{"compound": "interstitial B at the coincidence interface of Pnma NiSi(010) with Ta-terminated WC-type TaN(0001)", "system": "one solute atom per 1.42 nm², matched at 5:19 surface cells, rotated by 7.4°, TaN strained by 3.5% and -3%", "method": "PBEsol", "remark": "the same calculation in r2SCAN missed its lab check; an idealized interface, with no sites tried inside the TaN; the conductor would break within itself first", "change in Griffith work of interfacial separation per solute atom (Rice-Wang, negative if embrittling), solute on the TaN fracture surface [eV]": 0.42}
{"compound": "H-doped Mo(110)/bilayer graphene coincidence interface", "system": "one solute atom per 1.12 nm², matched at 16:22 surface cells, rotated by 6.2°, graphene strained by -0.1% and -2.6%", "method": "r2SCAN+rVV10", "remark": "the same calculation in r2SCAN missed its lab check; an idealized interface, with no sites tried inside the graphene", "Rice-Wang strengthening potency per solute atom for solute remaining on graphene after fracture (negative for an embrittler) [eV]": 1.72, "per-area change in the work of separation for a solute on the graphene fracture surface [J/m^2]": 0.25}
{"compound": "tantalum at the Σ9 (221)[1-10] symmetric tilt grain boundary in fcc iridium", "system": "one solute atom per 0.89 nm²", "method": "r2SCAN", "remark": "only its sign was checked against measurements", "Rice-Wang change in work of separation per solute atom, solute at its most stable site on either fracture surface (negative if embrittling) [eV]": -0.25, "work of separation with solute minus that without, per area (solute at the most stable site of either fracture surface) [J/m^2]": -0.05}
{"compound": "vanadium solute at the Σ5 (210)[001] coincidence-site-lattice symmetric tilt boundary in bcc molybdenum", "system": "one solute atom per 0.89 nm²", "method": "r2SCAN", "remark": "only its sign was checked against measurements; the fracture surfaces are metastable", "Rice-Wang change in work of separation per solute atom, solute at its most stable site on either fracture surface (negative if embrittling) [eV]": -0.07, "work of separation with solute minus that without, per area (solute at the most stable site of either fracture surface) [J/m^2]": -0.01}